Computed values

PBEsol run on Hf₃Nb₂C₃N₂ (space group No. 139) finished: cell volume per atom = 11.4 A^3/atom
MACE-MPA-0 (machine-learned potential) run on kesterite CuAgZnSnS₄ finished: cell volume per atom = 22.0 A^3/atom
r2SCAN0 run on BaCe₂ZnS₅ (space group No. 140) (remark: doubtful) finished: theoretical maximum bandgap in the neighbourhood of the Fermi energy = 2.555 eV
r2SCAN run on CaAgGa₄(110) (space group No. 12), 10.2 Å film finished: ⟨dNN⟩ = 2.658 angstrom, extent of the slab's atomic coordinates along the surface normal = 9.151 angstrom, shortest interatomic distance = 2.551 angstrom